Crystal; Symmetry; Theory; Result
TlSn(SO4)2; R-3; HSE06 hybrid DFT; calculated band gap 1.37 eV
SrAgCrTe3; P21/m; r2SCAN+rVV10; "elastic constant C44 23.5 GPa; elastic constant C55 13.3 GPa; elastic constant C66 36.6 GPa; elastic constant C15 -7.6 GPa; elastic constant C25 -3.8 GPa; elastic constant C35 7.8 GPa"
Tl2CoBr4; P2_1/m; r2SCAN+U+rVV10; "average Bader charge of Tl 0.71 e; average Bader charge of Co 1.05 e; average Bader charge of Br -0.62 e"
La3RhSe2; I4/mmm; r2SCAN+rVV10; "CIELAB lightness 58; CIE 1976 a* coordinate 2; CIELAB yellow-blue coordinate b* -6; C* 7"